Simulation summary

Q: What does DFT-PBEsol give for Li2CrF6 in P42/mnm (+0.5% uniaxial strain along [001])?
A: The a is 4.567 Å, the c-axis lattice parameter is 8.870 Å, the density is 3.229 g cm⁻³, the mean nearest-neighbour distance is 1.863 Å, the shortest Cr nearest-neighbour distance is 1.817 Å and the first-shell Cr bond distance (max.) is 1.838 Å.

Task: estimate the DFT-PBEsol result for Fe6PtNi in P4/mmm.
Answer: a 3.908 Å, c-axis lattice parameter 6.184 Å, density 10.36 g cm⁻³, mean nearest-neighbour distance 2.468 Å, shortest Pt nearest-neighbour distance 2.541 Å and first-shell Pt bond distance (max.) 3.092 Å

Q: What does DFT-PBEsol give for the hafnium aluminum carbide Hf3Al3C5 in P63/mmc ((0001) in-plane biaxial strain of +1%)?
A: The a is 3.341 Å, the c-axis lattice parameter is 27.12 Å, the density is 8.572 g cm⁻³, the mean nearest-neighbour distance is 2.131 Å, the shortest C nearest-neighbour distance is 1.929 Å and the first-shell C bond distance (max.) is 2.348 Å.

Q: What does DFT-PBE give for LiBiHf2O6 in C2/m (-0.8% biaxial strain in the (001) plane)?
A: The a is 10.57 Å, the b-axis length is 5.664 Å, the c-axis lattice parameter is 5.484 Å, the density is 7.260 g cm⁻³, the mean nearest-neighbour distance is 2.029 Å and the shortest Hf nearest-neighbour distance is 1.890 Å.

Task: estimate the PBE+D3(BJ) result for TiMoTe4 in P21/m (+1.5% biaxial strain in the (001) plane).
Answer: a 6.447 Å, b-axis length 3.584 Å, c-axis lattice parameter 13.28 Å, density 7.149 g cm⁻³, mean nearest-neighbour distance 2.735 Å and shortest Te nearest-neighbour distance 2.688 Å

Q: What does PBE+D3(BJ) give for PbSnPSb in R3m?
A: The a is 4.296 Å, the c-axis lattice parameter is 26.93 Å, the density is 5.538 g cm⁻³ and the mean nearest-neighbour distance is 2.647 Å.

Task: estimate the DFT-PBE result for Pb3S2Se in I4/mmm (+2.4% biaxial strain in the (001) plane).
Answer: a 4.404 Å, c-axis lattice parameter 18.12 Å, density 7.224 g cm⁻³, mean nearest-neighbour distance 2.986 Å, shortest Se nearest-neighbour distance 3.085 Å and first-shell Se bond distance (max.) 3.114 Å

Q: What does DFT-PBEsol give for the ruthenium cobalt nickel silicide RuCoNi2Si8 in Cm (+3% uniaxial strain parallel to [100])?
A: The a is 13.14 Å, the b-axis length is 3.782 Å, the c-axis lattice parameter is 6.578 Å, the density is 5.185 g cm⁻³, the mean nearest-neighbour distance is 2.324 Å and the shortest Co nearest-neighbour distance is 2.296 Å.